- Ir substituted at the Ta position in non-crystalline TaC, site average: PBEsol on r2SCAN geometries (remark: not checked against measurements; a learned potential made the glass) substitution energy (against bulk Ir and bulk Ta) 2.03 eV
- Mg in place of one Rh atom 4.0 Å below the Rh(110) surface: RPBE on rescaled rev-vdW-DF2 geometries (remark: the same calculation in rev-vdW-DF2 missed its lab check on pure metals) substitution energy (Mg taken from solid Mg, Rh returned to solid Rh) -0.87 eV, segregation energy (from the like site 5.2 Å deep, negative if this site is favored) -0.06 eV